DFT results

Q: What does LAK on r2SCAN geometries give for SiGe (F-43m) with S on 6.25% of the Si sites (1.5×10²¹ cm⁻³) (ordered alloy, periodic array of neutral dopants, at the undoped r2SCAN lattice, site symmetry -43m, no spin-orbit coupling) (remark: not checked against measurements; another form is close in energy, and other methods may prefer it; its carriers are neither clearly free nor bound)?
A: The calculated ⟨E⟩ − Ev of the impurity band in the bandgap is 1.05 eV, the calculated lower edge of the impurity band (IB) in the bandgap relative to EV is 0.54 eV, the calculated upper edge of the in-gap impurity band relative to the VBM is 1.25 eV, the in-gap impurity band filling is 99 %, the S character of the in-gap impurity band is 13 % and the contribution from the neighbours of S to the impurity band in the band gap is 44 %.